DFT results

Task: estimate the HSE06 hybrid DFT result for Au on Zn's site in ZnInGaO4 [R3m] (ordered model, charge +1) (remark: its small supercell probably lowers the symmetry).
Answer: distance from Au to O (the 3 nearest O) 2.01 Å, stretching force constant between Au and O (the 3 nearest O) 12.1 eV/Å², distance from Au to O (the 4th nearest O) 2.03 Å, stretching force constant between Au and O (the 4th nearest O) 10.8 eV/Å², distance from Au to O (the 5th nearest O) 2.51 Å and stretching force constant between Au and O (the 5th nearest O) 1.2 eV/Å²